formula  case  theory  lanthanum–bromine distance (centre to ligand) [Å]  smallest angle subtended at lanthanum by two bonded bromine atoms [°]  maximum Br-La-Br angle [°]
gaseous LaBr3⁻  doublet, anion of: lanthanum tribromide  ωB97X-D3(BJ)  2.817  119  120